DFT results

crystal	system	theory	remark	result
thermal Ir ALD on Ir(211) using (MeCp)Ir(COD) followed by H₂	doses: 10 Pa for 2 s then 100 Pa for 10 s, with 5 s purges, cod: 1,5-cyclooctadiene	a mean-field microkinetic model on optB88-vdW//rev-vdW-DF2 (worse than guessing on published processes)	this model missed its lab check; every site acts as a step edge in the model; the precursor already loosens a ligand as it lands; the model has no sink for the precursor's carbon, so any that stays limits growth; no growth of Ir; that may be false, as this functional puts deposition too far uphill	net Ir growth per cycle (100 °C) 0.00 atoms/nm²
IrCl(CO)₃–purge–SiH₂I₂–purge sequence for thermal ALD of IrSi on the Si-terminated IrSi(011) substrate (lattice constants b < a < c)	doses: 10 Pa for 2 s then 100 Pa for 10 s, with 5 s purges	a mean-field microkinetic model on optB88-vdW//rev-vdW-DF2 (worse than guessing on published processes)	this model missed its lab check; growth from the precursor alone may be false; the model has no sink for the precursor's carbon, so any that stays limits growth; some by-products' volatility is assumed; unlimited, CVD-like growth from an endless supply of gas, off the film's composition; the amount may depend on the film's assumed reach	net Ir growth per cycle (400 °C) 65 atoms/nm²; net Si growth per cycle (400 °C) 110 atoms/nm²